Simulation summary

CoZnSn (Ama2), (010) surface, 8.1 Å film by DFT-HSE06 -> calculated band gap 0.0 eV
ordered Cd0.8Hg0.2S0.6Te0.4 (Cm), Sb_{Te} (site 1 of 2), 1 of 6 replaced by vdW-DF (remark: doubtful) -> net spin moment of the cell 0.052 μB, largest spin moment on one atom 0.020 μB
SrSiO3 (Pna2_1) by optB86b-vdW (remark: doubtful) -> hole mass (harmonic mean over directions) 5.610 m_e
Sc5Ga2Si (Fmmm), Ga_{Sc}⁰ (14-fold site), calculated in a cell of 32 atoms by DFT-HSE06 -> density of states within about 0.4 eV of the Fermi level 0.628 states/eV per atom
MnS2O6F2 (P-3), sheet, 3-layer stack by r2SCAN+D3(BJ) -> mean distance to the nearest neighbour 1.531 Å, height between the outermost atoms 19.79 Å, mean spacing of the layers 6.740 Å
PbGe2Br6 (R-3m), V_{Ge}⁰, 36-atom supercell, referenced to the pure elements by SevenNet-l3i5 (machine-learned potential) (remark: doubtful: it includes the strain energy of another functional's geometry) -> defect formation energy 1.6 eV
Ta3Mn(1 1 0) slab (P4/mmm), t_film = 4.4 Å by DFT-HSE06 -> density of states within about 0.2 eV of the Fermi level 0.644 states/eV per atom
AuAg2Sn (P4/mmm) by r2SCAN+rVV10+SOC -> density of states within about 0.4 eV of the Fermi level 0.296 states/eV per atom
TaV2Rh3Ni6 (C2/m) by DFT-r2SCAN -> mean distance from V to its 12 nearest neighbours 2.574 Å, mean distance from Ta to its 12 nearest neighbours 2.600 Å
TaSn3Te4S2Se2 (Pm) by r2SCAN+rVV10 -> mean distance from S to its nearest neighbour 2.524 Å, mean distance from Te to its nearest neighbour 2.850 Å
Tl2InTiCl6 (R-3) by PBEsol+DMFT -> largest lasting moment of a d shell in the paramagnet 1.001 μB, largest instantaneous moment of a d shell 1.397 μB
Ca4Pd2CuAgP4 (Imm2) by DFT-PBEsol -> energy of formation -0.9 eV per atom
GaMoO4F(0 0 1) slab (P4/nmm), t_film = 8.0 Å by SCAN+rVV10 -> calculated band gap 3.5 eV
Hf4ZrTiN6 (P3), neutral Zr-on-Hf antisite (site 2 of 2), 36-atom cell by DFT-PBEsol -> density of states within about 0.4 eV of the Fermi level 0.272 states/eV per atom
Ag2Cu4BiAsSe8 (Amm2) by PET-OMat-S (machine-learned potential) -> transverse speed of sound in a polycrystal 1.535 km/s, elastic Debye temperature 177.5 K
Ba2ZnO3 (C2/c), Ru substituting for Zn, 1 in 4 by mTASK (remark: doubtful: a missing or small moment may come from starting with too little spin, or none) -> net spin moment of the cell 2 μB, largest spin moment on one atom 1.537 μB